Calculations on a neutral Ge-on-Ni antisite (site 1 of 3) in Y2Ni4Ge3Si (P-4m2) (30-atom cell) with PBEsol yield a mean density of states in a window of roughly ±0.4 eV centred on EF of 0.443 states/eV per atom.
Calculations on Ti substituting for In in InGaAl2P4 (Amm2) (1 in 4) with HLE16 yield a net spin magnetisation per cell of 0.998 μB and a largest local magnetic moment (spin contribution) of 1.160 μB.
With r2SCAN+SOC, we obtain for tantalum substituting for indium (6-fold site) in trigonal Ni2In3 (P-3m1, #164) (substitution level 1/18) (remark: doubtful) an energy of substitution of 0.8 eV.
Calculations on a tetragonal SrScIn(100) slab (P4/nmm, #129) (7.4 Å thick layer) with LDA yield a mean density of states in a window of roughly ±0.2 eV centred on EF of 1.043 states/eV per atom.